We ran DFT-PBEsol on Ag5In3O4 [No. 8] and found that its average Ag-site bond length (2 nearest neighbors) is 2.066 Å.